CaIn2SnBi2 in Pmc21, #26
functional: PBEsol
remark: without LO-TO splitting
highest zone-center phonon: 195 cm-1

Mg3YZn3 in P63/m
functional: PBEsol
remark: without LO-TO splitting
highest zone-center phonon: 263 cm-1

ZrTi2Sn2S10 in C2/m, #12
functional: rVV10
remark: without LO-TO splitting
highest zone-center phonon: 374 cm-1

MnRuCoSn in F-43m, #216
functional: PBEsol
remark: without LO-TO splitting
highest zone-center phonon: 227 cm-1

ordered Zr0.5Ti0.5NbN2 in P3m1, #156
functional: PBEsol
remark: without LO-TO splitting
highest zone-center phonon: 671 cm-1

Co4Pd in R-3m
functional: SevenNet-l3i5 (machine-learned potential)
remark: without LO-TO splitting
highest zone-center phonon: 314 cm-1

RhCoCuAl3 in Amm2, #38
functional: PET-OMat-S (machine-learned potential)
remark: without LO-TO splitting
highest zone-center phonon: 344 cm-1

Ti4TaFe5 in P4/mmm, #123
functional: EAM (force field)
remark: without LO-TO splitting
highest zone-center phonon: 268 cm-1

ScZr2Co in Pnma, #62
functional: MACE-MPA-0 (machine-learned potential)
remark: without LO-TO splitting
highest zone-center phonon: 218 cm-1

Ba4Ag2O in P21/m
functional: SevenNet-0 (machine-learned potential)
remark: without LO-TO splitting
highest zone-center phonon: 305 cm-1

Ti2CSb in R-3m, #166
functional: SevenNet-l3i5 (machine-learned potential)
remark: without LO-TO splitting
highest zone-center phonon: 545 cm-1

MgBi2F12 in P-1, #2
functional: rVV10
remark: without LO-TO splitting
highest zone-center phonon: 549 cm-1